First-principles data

Crystal	Case	Theory	Remark	Quadrupole coupling C_Q of ²H [MHz]	Field-gradient asymmetry η
InGaZnO$_{4}$ in the amorphous state	H atom (neighbours Ga at 1.56 Å (which has 4 O); nearest O at 2.62 and 2.68 Å) at an O vacancy holding one H (charge -1; as H on metal; the missing O was bonded to 1 In and 3 Ga; nearest metals Ga at 2.0 Å, Ga at 2.2 Å, Ga at 2.5 Å, In at 2.5 Å and In at 2.9 Å)	r²SCAN	such values missed their lab check, which had only other elements; a learned potential made the glass; metals trap two of the electrons, and in HSE06 such forms are almost never as stable as charge +1	0.075	0.04